Calculated properties

| crystal | system | method | remark | first-neighbour distance of the Au atom [Å] |
|---|---|---|---|---|
| an extra Au atom in amorphous Al2O3 | charge +3, mean over cells' lowest sites | DFT-r2SCAN | this method missed its lab check; a learned potential made the glass | 1.99 |
| Au interstitial in a-Si₃N₄ | q = -1, average of the lowest-energy sites of the cells | DFT-r2SCAN | this method missed its lab check; a learned potential made the glass; the guest binds to a flaw of the glass in some cells | 2.21 |
| an extra Au atom in hydrogenated amorphous silicon nitride (SiN:H) with 20% H | charge +1, mean over cells' lowest sites | DFT-r2SCAN | this method missed its lab check; the glass is a bond-switching model; the guest binds to a flaw of the glass in some cells | 2.11 |